When Au2GeP2 (C2/m) is calculated with DFT (r2SCAN), the calculated energy band gap is 0.00 eV. We ran r2SCAN+rVV10 on the (110) surface of Ag2GaBS4 (I-4) and found that its surface energy σ is 0.88 J/m². We ran Slack's formula on r2SCAN's elastic constants on Y2ZrO5 (P21/c) and found that its phonon thermal conductivity at T = 300 K (Slack model) is 5.3 W/m-K. When Ca2ZnSe3 (Cc, #9) (temperature: 300) is calculated with Boltzmann equation in PET-MAD, on a structure that the potential relaxed and DFT didn't, the fractional contribution of the wave-like channel to κph at T = 300 K from the BTE using a machine-learning potential (MLP) is 10.28 %, the τ_4ph⁻¹/τ_tot⁻¹ for heat-carrying phonons at T = 300 K (machine-learned potential, Boltzmann equation) is 7.6 %, the Λ50 at 300 K (phonon BTE, MLIP) is 28.8 nm, the lattice thermal conductivity κa at 300 K (Boltzmann transport, ML potential) is 2.45 W/m-K, the κph,b (300 K, MLIP + BTE) is 1.78 W/m-K and the c-axis lattice thermal conductivity at 300 K from the Boltzmann transport equation with a machine-learned potential is 1.79 W/m-K. We ran r2SCAN with the coupling to phonons on Sc5O7 (C2/m, #12) and found that its linear specific heat coefficient at the r2SCAN level is 4.30 mJ/(mol K²). We ran DFT (r2SCAN) on Mg4TeSe3 (Pmn21, #31) and found that its total magnetic moment per atom is 0.00 Bohr magnetons per atom. We ran G0W0@r2SCAN on ScHfN2 (R-3m) and found that its τe at 2 eV (G₀W₀) is 6.8 fs, its inelastic mean free path (IMFP) of 2 eV electrons from G₀W₀ is 5.8 nm, its inelastic mean free path (IMFP) of 5 eV electrons from G₀W₀ is 0.6 nm, its G0W0 hole lifetime at 2 eV is 5.5 fs and its hole λ_inel (2 eV, G₀W₀) is 4.3 nm. We ran DFT (r2SCAN) on a (221) slab of BeSiAsP (Cc, #9) and found that its surface energy σ is 1.16 J/m². When Ru2GeP (P21/m, #11) is calculated with r2SCAN, harmonic, the lowest optical phonon frequency ω_opt(Γ) in r2SCAN (< 0 if imaginary) is 99 cm⁻¹, the ω_max(Γ) (r2SCAN, no LO-TO splitting) is 414 cm⁻¹, the lowest cell-doubling phonon frequency (r2SCAN, negative if imaginary) is 57 cm⁻¹, the softest unstable phonon frequency calculated with the r2SCAN functional (negative, or 0 if there is none) is 0 cm⁻¹, the highest frequency in the r²SCAN phonon dispersion is 432 cm⁻¹ and the phonon DOS centroid (r2SCAN) is 228 cm⁻¹. We ran DFT (r2SCAN) on Hf2MoGe2 (P4/mbm, #127) and found that its shear modulus is 95 GPa and its E-modulus is 241 GPa. We ran DFT (r2SCAN) on ThPtGa (P-62m, #189) and found that its ρ is 12.94 g/cc, its ΔE vs. competing phases is -42 meV atom⁻¹, its cohesive energy is 5.94 eV atom⁻¹ and its density of states at the Fermi level is 0.35 per eV per atom. When a (131) slab of LiLa4GaO8 (Cmmm, #65) is calculated with DFT (r2SCAN), the surface energy σ is 0.82 J/m².